- Pb2ZrTiO6 (space group Cm, No. 8), -3% biaxial strain parallel to (010): MACE-MPA-0 (machine-learned potential) (remark: doubtful; without LO-TO splitting) top zone-centre optical mode 765 cm^-1
- ScGe2 (space group Cmcm), +2.4% uniaxial strain along [001]: PET-OMAD-S (machine-learned potential) volume per atom 17.9 Å³ per atom
- NiFe2ZnN (space group P4/mmm, No. 123): HSE06 calculated electronic band gap 0.00 eV
- Zr2NiP (space group Amm2, No. 38): PBEsol (remark: without LO-TO splitting) top zone-centre optical mode 371 cm^-1
- Mg2Cu3S4Te (space group R3m, No. 160), uniaxial ε_[0001] = +3%, ε⊥ = 0: rVV10 average DOS within approximately ±0.2 eV of the Fermi level 0.664 states/eV per atom
- Zr4SiC2Sb (space group P-6m2, No. 187): PBEsol elastic stiffness c33 263.3 GPa, elastic stiffness c44 117.8 GPa, Poisson's ratio (Voigt–Reuss–Hill average) 0.278, polycrystalline longitudinal elastic wave velocity vl 6.228 km s⁻¹, polycrystalline shear wave velocity 3.454 km s⁻¹, Debye temperature (elastic) 449.1 K
- SrYAgTe3 (space group Cmcm, No. 63), using the BaYAgTe3 cell parameters: r2SCAN+SOC calculated electronic band gap 1.01 eV
- Y2Rh4Al3Ga (space group Amm2, No. 38): r2SCAN calculated density 6.922 g/cm³, mean nearest-neighbor separation 2.577 Å, lattice parameter a 5.993 Å, cell parameter along the b axis 6.000 Å, c lattice constant 9.875 Å, mean bond length at the Ga site for 5-fold coordination 2.473 Å
- MgAs3P (space group Pc, No. 7): PET-MAD-S 1.6+D3(BJ) (machine-learned potential) polycrystalline shear wave velocity 2.837 km s⁻¹, Debye temperature (elastic) 334.9 K
- LaCu2Si3 (space group P6/mmm): PBEsol formation energy per atom -0.38 eV per atom
- TaAu5 (space group Cmmm): SG4 volume per atom 17.0 Å³ per atom
- CdSnCl6 (space group R-3, No. 148): SevenNet-l3i5 (machine-learned potential) formation energy per atom -0.96 eV per atom